DFT results

low-density non-crystalline InGaZnO$_4$ (mass density 5.53 g/cm³), O atom (bonded to 1 In and 2 Ga; 3.82 Å from the defect) at an O vacancy holding two H (charge 0; as two H on metals; the missing O was bonded to 1 Ga and 2 Zn; nearest metals Zn at 1.7 Å, Ga at 2.2 Å, Zn at 2.6 Å, Zn at 3.3 Å and Ga at 3.7 Å) by r2SCAN meta-GGA (remark: such values missed their lab check; a learned potential made the glass; includes a lasting rearrangement of the glass) => C_Q(¹⁷O) 5.06 MHz, electric field gradient asymmetry parameter 0.52
single-silanol-terminated (101) surface of α-cristobalite SiO$_2$ with a hydroxyl density of 4.9 nm⁻², etch step (*NH)(*O)2SiF + H2O(g) → (*NH)(*O)SiF(OH) + *OH (H2O breaking the Si-O back bond; NH in place of one of the site's O neighbours), 1.63 nm² surface cell by HSE06-D3(BJ)//r2SCAN+rVV10 (remark: not checked against measurements) => adsorption energy E$_{ads}$ before reaction (negative = exothermic) -0.65 eV, energy change on forming the product from the separated reactants 0.03 eV, reaction energy from separated reactants to product at the most favorable site found -0.06 eV